D019 MoCo3 (P63/mmc) by r2SCAN+rVV10 → N(E) within ~0.4 eV of EF 0.708 states/eV per atom, spin polarization P close to the Fermi level 1.17 %, largest atomic spin magnetic moment 0.823 μ_B
orthorhombic LaTe2S (Cmcm), 2D slab, 1 layer by r2SCAN+D4 (remark: doubtful) → electron work function 4.9 eV